Calculated properties

crystal, symmetry, case, method, remark, result
ordered In₀.₂₅Ga₀.₇₅Se₀.₅S₀.₅, No. 156, "point defect Ge_Ga (next to 1 Ga and 3 S), 8.33% Ge", PBE+D3(BJ), "doubtful: the moment doesn't fit the electron count, so bands are partly filled on this k-mesh", M_tot per cell 0.739 μ_B; max. atomic spin moment ms 0.092 μ_B
GeSb₂Se₄, -, "point defect I_Se (site 4 of 4) in a sheet, 1 in 16", rev-vdW-DF2, doubtful, M_tot per cell 0.373 μ_B; max. atomic spin moment ms 0.014 μ_B
trigonal tellurium, No. 154, "neutral point defect V_Te, under +1% of biaxial strain in the (0001) plane, 27-atom cell", PBEsol+D3(BJ), doubtful, M_tot per cell 0.010 μ_B
ordered CsCl₀.₅Br₀.₅, No. 123, "neutral point defect Clᵢ, under +1.2% of biaxial strain in the (001) plane, 32-atom cell", DFT (PBEsol), -, M_tot per cell 1 μ_B; max. atomic spin moment ms 0.352 μ_B
GeSi2O6, C2, "neutral Ge vacancy, 36-atom cell", DFT (PBEsol), -, M_tot per cell 4 μ_B
cadmium dichloride (CdCl₂), -, "point defect In_Cd in a sheet, 25% In", r2SCAN meta-GGA, doubtful, M_tot per cell 1 μ_B; max. atomic spin moment ms 0.422 μ_B
Na₂TiMoO₆, No. 146, "point defect Al_Ti, 1 in 4", DFT (PBEsol), doubtful, M_tot per cell 0.333 μ_B; max. atomic spin moment ms 0.028 μ_B
ordered Hf₀.₂₅Zr₀.₇₅O₂, No. 25, "point defect F_O (site 1 of 6), 12.5% F", DFT-LDA, "doubtful: the moment doesn't fit the electron count, so bands are partly filled on this k-mesh", M_tot per cell 0.585 μ_B; max. atomic spin moment ms 0.145 μ_B
CsRbLiInCl₆, No. 216, "point defect Ti_In, 1 in 4", DFT (PBE), doubtful, M_tot per cell 1 μ_B
ordered WSe₁.₂₅Te₀.₇₅, No. 156, "point defect Sb_Te (site 2 of 3), 1 in 9", PBE+D3(BJ), doubtful, M_tot per cell 0.085 μ_B; max. atomic spin moment ms 0.012 μ_B
rutile tin(IV) oxide, -, "neutral point defect V_Sn, 24-atom cell", DFT-LDA, -, M_tot per cell 3.928 μ_B; max. atomic spin moment ms 0.549 μ_B
potassium chloroaurate (KAuCl₄), No. 14, "neutral point defect V_Cl (site 2 of 4), 24-atom cell", DFT (PBE), doubtful, M_tot per cell 1.01 μ_B; max. atomic spin moment ms 0.380 μ_B
β-trigermanium tetranitride, -, "point defect Bi_Ge, 1 in 12", PBEsol+D3(BJ), doubtful, M_tot per cell 0.498 μ_B; max. atomic spin moment ms 0.112 μ_B
MnNbO4, Cmmm, "W substituting for Nb, 1 in 6", WC, doubtful, M_tot per cell 0.186 μ_B; max. atomic spin moment ms 3.723 μ_B
Li8P2BrCl, P2/m, "neutral P vacancy (site 2 of 2), 24-atom cell", HSE06 hybrid DFT, doubtful, M_tot per cell 0.500 μ_B; max. atomic spin moment ms 0.007 μ_B
Tl₅RbCl₅Br, No. 47, "neutral point defect V_Cl (site 1 of 3), 24-atom cell", DFT (PBE), doubtful, M_tot per cell 0.111 μ_B; max. atomic spin moment ms 0.006 μ_B
Ga₂AlN₃, No. 156, "neutral point defect V_Al (site 1 of 2), 36-atom cell", DFT (PBE), doubtful, M_tot per cell 2.991 μ_B
AgHgAsS3, Cc, "neutral Ag vacancy, 36-atom cell", r2SCAN meta-GGA, -, M_tot per cell 1 μ_B; max. atomic spin moment ms 0.195 μ_B
ordered Sc₀.₂₅Ga₀.₅Al₀.₂₅N, No. 156, "point defect Zr_Sc, 1 in 4", DFT (PBE), doubtful, M_tot per cell 0.125 μ_B; max. atomic spin moment ms 0.011 μ_B
MgZn2Te3, P3m1, "Sb substituting for Mg, 1 in 4", r2SCAN meta-GGA, "doubtful: the moment doesn't fit the electron count, so bands are partly filled on this k-mesh", M_tot per cell 0.777 μ_B; max. atomic spin moment ms 0.227 μ_B
gaspéite (nickelous carbonate), -, "neutral point defect Hᵢ, 40-atom cell", r2SCAN meta-GGA, doubtful, M_tot per cell 0.024 μ_B; max. atomic spin moment ms 1.634 μ_B
PtNi₂, No. 71, "neutral point defect Pt_Ni, 27-atom cell", DFT (PBEsol), doubtful, M_tot per cell 15.85 μ_B
Ga3Al3As5Sb, P1, "neutral Sb-on-Al antisite (site 2 of 3), 24-atom cell", DFT (PBE), -, M_tot per cell 0.087 μ_B; max. atomic spin moment ms 0.015 μ_B
Mg2ZnS3, P-3m1, "Au substituting for Zn, 1 in 4", PBEsol+D3, doubtful, M_tot per cell 0.323 μ_B; max. atomic spin moment ms 0.092 μ_B